Simulation summary

HSE06 predicts that a thin film exposing the (101) face of Zr5Ga3 (about 7 Å thick) has a computed band gap of 0.00 eV. PET-MAD-S 1.6 (machine-learned potential) gives the (110) surface of Ag3Cu7 (P4/mmm) (4.0 Å film) a γ_surf of 1.40 J/m2. GGA-PBEsol gives SrPb2SnO (P4/mmm) a transverse sound velocity v_t of the polycrystalline aggregate of 1.917 km s⁻¹ and a Debye temperature from elastic constants of 217.3 K. GGA-PBEsol gives a neutral missing O atom (v_{O}) (3-fold site) in BaNiSe2O8 (R-3, #148) (36-atom cell, from the pure elements) an E_f of 0.91 eV.